crystal; symmetry; method; volume [Å³ per atom]
monoclinic HgCPN; P2₁/m; r²SCAN+rVV10; 20.0
Fe3PbSb2; P-6m2; hybrid DFT (HSE06); 20.7